Formula	Symmetry	Functional	Result
intermetallic LaIr$_{2}$Sn$_{2}$	P2$_{1}$/m, #11	DFT-r2SCAN	bare Drude plasma energy 3.36 eV; minimum Drude plasma frequency over polarization directions 2.00 eV; lowest volume plasmon energy E$_{p}$ 13.72 eV; −Re(ε)/Im(ε) at a wavelength of 633 nm 0.24; α$_{s}$ (opaque sample) 43 %; T$_{vis}$ of a 10 nm film 32 %
LaNiSb2	P4/nmm	DFT-r2SCAN	bare Drude plasma energy 3.78 eV; minimum Drude plasma frequency over polarization directions 1.70 eV; lowest volume plasmon energy E$_{p}$ 14.78 eV; α$_{s}$ (opaque sample) 44 %; T$_{vis}$ of a 10 nm film 35 %; hyperbolic bandwidth 0.00 eV
barium zinc gallium silicide (Ba$_{2}$ZnGa$_{4}$Si$_{3}$)	P-4m2, #115	DFT-r2SCAN	bare Drude plasma energy 4.72 eV; minimum Drude plasma frequency over polarization directions 1.30 eV; lowest volume plasmon energy E$_{p}$ 12.50 eV; −Re(ε)/Im(ε) at a wavelength of 633 nm 0.01; α$_{s}$ (opaque sample) 39 %; T$_{vis}$ of a 10 nm film 18 %
intermetallic Ba$_{3}$Pt$_{4}$Zn$_{4}$	I-43m, #217	DFT-r2SCAN	bare Drude plasma energy 3.95 eV; lowest volume plasmon energy E$_{p}$ 9.23 eV; α$_{s}$ (opaque sample) 48 %; T$_{vis}$ of a 10 nm film 25 %; ⟨ε$_{2}$^inter⟩ (800–2500 nm) 20
lanthanum nickel boride (LaNi$_{12}$B$_{6}$)	Cmc2$_{1}$, #36	DFT-r2SCAN	bare Drude plasma energy 2.33 eV; minimum Drude plasma frequency over polarization directions 1.51 eV; lowest volume plasmon energy E$_{p}$ 18.07 eV; −Re(ε)/Im(ε) at a wavelength of 633 nm 0.20; α$_{s}$ (opaque sample) 41 %; T$_{vis}$ of a 10 nm film 27 %
Cu$_{3}$AsS	P2$_{1}$/m, #11	DFT-r2SCAN	bare Drude plasma energy 4.04 eV; minimum Drude plasma frequency over polarization directions 2.60 eV; lowest volume plasmon energy E$_{p}$ 2.39 eV; energy width of the transparent range above the plasmon 0.00 eV; −Re(ε)/Im(ε) at a wavelength of 633 nm 1.1; α$_{s}$ (opaque sample) 42 %
Y$_{5}$SiSe$_{4}$	I4/m, #87	DFT-r2SCAN	bare Drude plasma energy 4.61 eV; minimum Drude plasma frequency over polarization directions 4.36 eV; lowest volume plasmon energy E$_{p}$ 1.70 eV; energy width of the transparent range above the plasmon 0.00 eV; α$_{s}$ (opaque sample) 52 %; T$_{vis}$ of a 10 nm film 60 %
intermetallic HfTiNbPd	P4mm, #99	DFT-r2SCAN	bare Drude plasma energy 5.10 eV; minimum Drude plasma frequency over polarization directions 3.95 eV; lowest volume plasmon energy E$_{p}$ 12.64 eV; −Re(ε)/Im(ε) at a wavelength of 633 nm 0.39; α$_{s}$ (opaque sample) 36 %; T$_{vis}$ of a 10 nm film 24 %
intermetallic Sc$_{4}$Rh$_{2}$CuAg	R-3m, #166	DFT-r2SCAN	bare Drude plasma energy 5.35 eV; lowest volume plasmon energy E$_{p}$ 12.39 eV; −Re(ε)/Im(ε) at a wavelength of 633 nm 0.18; α$_{s}$ (opaque sample) 41 %; T$_{vis}$ of a 10 nm film 46 %; hyperbolic bandwidth 0.00 eV
SrNi2Ir	Pmmn	DFT-r2SCAN	bare Drude plasma energy 2.52 eV; minimum Drude plasma frequency over polarization directions 0.63 eV; lowest volume plasmon energy E$_{p}$ 8.22 eV; −Re(ε)/Im(ε) at a wavelength of 633 nm 0.23; α$_{s}$ (opaque sample) 45 %; T$_{vis}$ of a 10 nm film 29 %
titanium tungsten boride (TiW$_{2}$B$_{2}$)	P4/mbm, #127	DFT-r2SCAN	bare Drude plasma energy 3.59 eV; minimum Drude plasma frequency over polarization directions 3.39 eV; α$_{s}$ (opaque sample) 42 %; T$_{vis}$ of a 10 nm film 17 %; hyperbolic bandwidth 0.00 eV; ⟨ε$_{2}$^inter⟩ (800–2500 nm) 44
hafnium chloride (HfCl$_{3}$)	P6$_{3}$/mcm, #193	r²SCAN+rVV10	bare Drude plasma energy 2.93 eV; minimum Drude plasma frequency over polarization directions 0.34 eV; lowest volume plasmon energy E$_{p}$ 2.57 eV; interband absorption onset energy 0.52 eV; energy width of the transparent range above the plasmon 2.95 eV; α$_{s}$ (opaque sample) 68 %
iron gallium arsenide (Fe$_{3}$GaAs)	P-6m2, #187	DFT-r2SCAN	bare Drude plasma energy 4.25 eV; minimum Drude plasma frequency over polarization directions 4.16 eV; lowest volume plasmon energy E$_{p}$ 18.52 eV; −Re(ε)/Im(ε) at a wavelength of 633 nm 0.00; α$_{s}$ (opaque sample) 45 %; T$_{vis}$ of a 10 nm film 24 %
manganese iron boride (Mn$_{2}$FeB$_{2}$)	Cmmm, #65	DFT-r2SCAN	bare Drude plasma energy 4.28 eV; minimum Drude plasma frequency over polarization directions 3.97 eV; −Re(ε)/Im(ε) at a wavelength of 633 nm 0.25; α$_{s}$ (opaque sample) 40 %; T$_{vis}$ of a 10 nm film 24 %; hyperbolic bandwidth 0.00 eV
SrAu4In6	I-42m	DFT-r2SCAN	bare Drude plasma energy 4.19 eV; minimum Drude plasma frequency over polarization directions 3.50 eV; lowest volume plasmon energy E$_{p}$ 11.07 eV; −Re(ε)/Im(ε) at a wavelength of 633 nm 0.78; α$_{s}$ (opaque sample) 26 %; T$_{vis}$ of a 10 nm film 22 %
intermetallic UAuGa	P6$_{3}$/mmc, #194	DFT-r2SCAN	bare Drude plasma energy 2.08 eV; lowest volume plasmon energy E$_{p}$ 14.63 eV; α$_{s}$ (opaque sample) 39 %; T$_{vis}$ of a 10 nm film 16 %; ⟨ε$_{2}$^inter⟩ (800–2500 nm) 47